Pca2₁ Hf0.5Zr0.5O2 with 12.5% Ga on cation sites, compensated by vacancies on 3.12% of O sites, Hf14Zr14Ga4O62 SQS (one configuration), (111) film, in-plane strain 0% biaxial, single domain, long axis labelled 1, polarization axis labelled 3 with its sense taken from the fluorite parent by DFT-PBEsol (remark: not checked against measurements) => second-order elastic constant C44 67 GPa, second-order elastic constant C55 53 GPa, second-order elastic constant C66 82 GPa
gaseous ScCp2(SiMe3) by PBE0-D3(BJ) => permanent dipole moment 3.07 D, highest occupied molecular orbital eigenvalue, ε_HOMO -5.26 eV, computed H-L gap 3.71 eV, E_ZPE 733.4 kJ mol⁻¹, standard-state entropy at 298 K 568 J/(mol K), harmonic frequency of the strongest IR band 811 cm⁻¹
gas-phase reaction Hf(CH3O)3Cp + cyclo[OSiH2OSiH2OSiH2] → Hf(OSiH2OSiH2OSiH2OCH3)(CH3O)2Cp, second reactant: a molecular model of a siloxane ring of three Si; surface modeled: silica by transition-state theory with Eckart tunneling on ωB97M-V//ωB97X-D3(BJ) (remark: not checked against measurements; overstated, as the saddle lies below the reactants) => base-10 logarithm of the high-pressure-limit probability of reaction per collision at 100 °C -2.6, base-10 logarithm of the high-pressure-limit probability of reaction per collision at 200 °C -3.7, base-10 logarithm of the high-pressure-limit probability of reaction per collision at 300 °C -4.3, base-10 logarithm of the high-pressure-limit probability of reaction per collision at 400 °C -4.7
cubic Cu (Fm-3m, No. 225), Si impurity on the (111) surface, close-packed B step (triangular riser) of the non-reconstructed (332) vicinal face, 11.7 Å terrace width, Si line density 1 per 7.6 Å of step by DFT-PBEsol (remark: not checked against measurements; sensitive to the k-mesh; the binding is too near zero to tell its sign) => step binding energy (most stable step site vs. most stable terrace site, positive if the step is favored) 0.04 eV, ΔE_step per unit step length (Si, terrace → step) -5 meV/Å, log10 of the step-to-terrace site occupancy ratio (most stable site of each, dilute Boltzmann estimate at 25 °C) 0.7, log10 of the step-to-terrace site occupancy ratio (most stable site of each, dilute Boltzmann estimate at 200 °C) 0.4, log10 of the step-to-terrace site occupancy ratio (most stable site of each, dilute Boltzmann estimate at 400 °C) 0.3
gaseous TaCl5(NHMe2), name: pentachloro(dimethylamine)tantalum by ωB97M-V//ωB97X-D3(BJ) => contribution of chlorine 3p atomic orbitals to the molecular orbital that loses an electron on vertical ionization 100 %, r.m.s. radius of the orbital that loses an electron on vertical ionisation 2.5 Å
tetragonal InNi2Zr2 (P4/mbm, No. 127), DFT-r2SCAN optimised crystal structure by HSE06 + Boltzmann transport with a constant mean free path (remark: the same calculation in r2SCAN missed its lab check; so anisotropic that a polycrystal's value can lie far from the mean) => ordinary RH at 295 K (H ∥ a, low-field limit, negative if electron-like) 1.44 ×10⁻¹⁰ m³/C, 295 K low-field ordinary Hall coefficient (B along c, electrons negative, holes positive) 10.9 ×10⁻¹⁰ m³/C, orientationally averaged weak-field ordinary Hall coefficient at 295 K 4.61 ×10⁻¹⁰ m³/C
α-cristobalite SiO2(101) with 4.9 single silanols per nm², band of the O-H stretch of hydrogen-bonded OH bonded to Hf and Si (one mode per cell) at the reacting site before the step O-HfCl3* + H2S → O-HfCl2(SH)* + HCl (earlier: HfCl4 binds at O-H and loses Cl as HCl), 1.6 nm² cell by DFT-PBEsol (remark: not checked against measurements; rough, from few k-points) => IIR per cell (in-plane, x + y) 920 km/mol
tetragonal (P42/nmc) Hf0.5Zr0.5O2:Lu with Lu at a cation-site fraction of 6.25% and compensating V_O at an O-site fraction of 1.56%, epitaxial constraint: polar phase (001), biaxial strain -2%, orientation of lowest energy for this phase, 1 SQS, Hf15Zr15Lu2O63 by r2SCAN+rVV10 => V per cation 32.61 Å³, mean biaxial stress (tension positive) -7.2 GPa
4H-CSi, F–Si complex (F_i–Si_C), 4H polytype, charge +1, Cs symmetry, local vibrational mode: the 2nd highest of 2, in a phonon gap by DFT-r2SCAN => fractional contribution of the defect's silicon atom to the kinetic energy of the mode 0.29, E_kin(atom)/E_kin(mode) for one Si at 2.16 Å from the defect Si 0.15, fraction of the mode's kinetic energy on a nearby C atom 0.15, fractional contribution to the mode's kinetic energy from one Si neighbor 2.11 Å from the defect Si (top contributor of 2 such neighbors) 0.07, fractional contribution of the defect's fluorine atom to the kinetic energy of the mode 0.06, fraction of the mode's kinetic energy on a Si atom 2.11 Å from the defect Si (smaller fraction of 2 such atoms) 0.05
Si(100)-(2×1), with one H on each dimer atom, bis(ethylcyclopentadienyl)ruthenium adsorbed on a full inhibitor layer of butylphosphonic acid (bound by BuPO3H2 + H* → PC4H10O3* + H2; 5.1 per nm²), less one molecule per cell,, 1.18 nm² cell, gas at 10 Pa by transition-state theory on optB88-vdW//r2SCAN+rVV10 (remark: not checked against measurements; with estimated vibrations) => log10 of the equilibrium fractional coverage by the intact molecule at 250 °C, ignoring reactions -5.4
an interstitial O2 molecule in amorphous In-Ga-Zn oxide (In:Ga:Zn = 2:1:1), at a site beside a void where it rests at charge 0 as a triplet O2 molecule, with O bonded to no metal, and O bonded to Zn at 2.38 Å, In at 2.63 Å, Fermi level at the conduction band minimum, against O2 gas by HSE06 (relaxed in HSE06) (remark: a learned potential made the glass; not checked against measurements, and a related check on crystals missed; without dispersion; one site in one model) => formation energy of the defect in the 0 charge state 1.28 eV, formation energy of the defect in the -1 charge state 0.67 eV, formation energy of the defect in the -2 charge state -0.18 eV
Pca2₁ HfO2 with 6.25% In on cation sites, compensated by vacancies on 1.56% of O sites, Hf30In2O63 SQS (one configuration), (001) film, in-plane strain -2% biaxial, single domain, long axis labelled 1, polarization axis labelled 3 with its sense taken from the fluorite parent by r2SCAN+rVV10 (remark: not checked against measurements) => second-order elastic constant C11 459 GPa, second-order elastic constant C22 416 GPa, second-order elastic constant C33 439 GPa, second-order elastic constant C23 157 GPa, second-order elastic constant C13 147 GPa, second-order elastic constant C12 204 GPa
SiI2CH3(a) → SiICH3(a) + I(a) on the Si-terminated (10-12) face of NbSi2 by rev-vdW-DF2 (remark: not checked against measurements) => reaction energy E_rxn, non-interacting separate adsorbates -0.53 eV
a-InGaZnO4 at a low density of 5.24 g/cm³, O atom (neighbours Ga at 2.00 Å (which has 5 O), Zn at 2.03 Å (5 O), Zn at 2.08 Å (4 O), In at 2.10 Å (4 O); 2.91 Å from the defect) at an O vacancy (charge +2; the missing O was bonded to 1 In, 1 Ga and 1 Zn; nearest metals In at 2.6 Å, Zn at 2.9 Å and Zn at 3.4 Å) by r2SCAN with half a core hole (remark: such values missed their lab check; a learned potential made the glass; includes a lasting rearrangement of the glass) => oxygen K-edge absorption threshold shift ΔE relative to the same atom in the absence of the defect -1.22 eV, O K-edge XAS centroid shift vs. the same atom in the defect-free structure -0.43 eV
gas-phase dissociative ionization e⁻ + Nb(NtBu)Br2 → NbBr2 + NtBu⁺ (rearranged) + 2 e⁻ by r2SCAN-D4//ωB97X-D3(BJ) (remark: not checked against measurements) => Eth (thermochemical, 0 K) 11.22 eV
amorphous indium zinc oxide (1:2 In:Zn) with one O replaced by Cl, Fermi level at the conduction-band minimum, relative to ½Cl2 and ½O2 by DFT-r2SCAN (remark: a learned potential made the glass; not checked against measurements) => formation energy spread (1σ) over sites at charge +1 0.39 eV